Computed values

V_O–F complex near the a-HfO<sub>2</sub>/a-InGaZnO<sub>4</sub> interface, 0.0 angstroms inside the HfO<sub>2</sub> (amorphous) from interface 1 | HSE06 hybrid DFT (remark: one site in one model) | net spin moment of the cell at charge +1 0.00 μB | shortest bond distance from the F atom, to a neighbouring Hf, charge state +1 2.082 Å | net atomic charge on the F atom from IAO population analysis, charge state +1 -0.51 e
melt-quenched amorphous InGaZnO<sub>4</sub> (quench rate 3 K/ps), O atom (bonded to 1 In, 1 Ga and 1 Zn; 3.34 Å from the defect) at interstitial H (charge +1; as a hydroxyl; nearest metals Ga at 2.3 Å, Ga at 2.6 Å, In at 2.8 Å, In at 3.1 Å and In at 3.1 Å) | r2SCAN meta-GGA (remark: such values missed their lab check; a learned potential made the glass) | ¹⁷O QCC (C_Q) 5.57 MHz | η (EFG) 0.17